Calculated properties

Compound & Symmetry & Theory & n$_{⊥c}$ (λ = 589 nm) & c-axis refractive index at 589 nm \\
\hline
trigonal Cl2 Ge1 Ho1 Nd1 & P3m1 & r2SCAN+rVV10 shifted to the HSE06 gap & 1.80 & 3.16 \\